Calculated properties

According to scalar-relativistic r2SCAN, the Sc + Os system (two neutral atoms in free space) (lowest electronic state found, spin-unrestricted) has a N↑ − N↓ at 1.3 Å separation of 1, a N↑ − N↓ at 1.4 Å separation of 1, a N↑ − N↓ at 1.5 Å separation of 1, a N↑ − N↓ at 1.6 Å separation of 1, a N↑ − N↓ at 1.8 Å separation of 1 and a N↑ − N↓ at 2 Å separation of 1.

According to scalar-relativistic ωB97M-V, the C + Zr system (two neutral atoms in free space) (lowest electronic state found, spin-unrestricted) (remark: unlike r2SCAN's) has a N↑ − N↓ at 0.35 Å separation of 2, a N↑ − N↓ at 0.5 Å separation of 2, a N↑ − N↓ at 0.6 Å separation of 2 and a N↑ − N↓ at 1 Å separation of 0.00.

According to scalar-relativistic Hartree-Fock, the Si + Ni system (two neutral atoms in free space) (lowest electronic state found, spin-unrestricted) (remark: unlike r2SCAN's) has a N↑ − N↓ at 0.6 Å separation of 0.00, a N↑ − N↓ at 0.7 Å separation of 4, a N↑ − N↓ at 0.8 Å separation of 4, a N↑ − N↓ at 1.3 Å separation of 4, a N↑ − N↓ at 1.4 Å separation of 4 and a N↑ − N↓ at 1.5 Å separation of 4.

According to scalar-relativistic PBE0, the K + Ti system (two neutral atoms in free space) (lowest electronic state found, spin-unrestricted) (remark: unlike r2SCAN's) has a N↑ − N↓ at 0.3 Å separation of 1.